DFT results

rev-vdW-DF2 gives Ni(CH2CHCH2)(CH2CCH2) adsorbed on Ni-terminated δ-Ni2Si(100) (axes b < a < c) a shortest interfacial Ni–Si bond, adsorbate Ni to surface Si of 2.30 Å, a minimum Ni-Ni bond length between adsorbate and surface of 2.56 Å, a shortest interfacial C–Ni bond, adsorbate C to surface Ni of 2.00 Å, a maximum C–C bond distance in the adsorbate of 1.47 Å and a maximum Ni–C bond distance in the adsorbate of 2.01 Å.
rev-vdW-DF2 gives Ni(PF3) on the Ni/Si-terminated NiSi(010) surface (b < a < c setting) a shortest interfacial Ni–Si bond, adsorbate Ni to surface Si of 2.20 Å, a minimum Ni-Ni bond length between adsorbate and surface of 2.44 Å, a d(Ni–P) in the adsorbate of 2.07 Å and a d(F–P) in the adsorbate of 1.58 Å.